Calculated properties

With r2SCAN, we obtain for fcc Ir(100) surface covered by a thin SiC layer quenched from the melt (areal atomic density of layer 44 nm⁻², 2 samples averaged, 118 Å² periodic surface cell) (remark: a learned potential made the layer) a mean Ir-Si bond length between added atoms and substrate of 2.42 Å.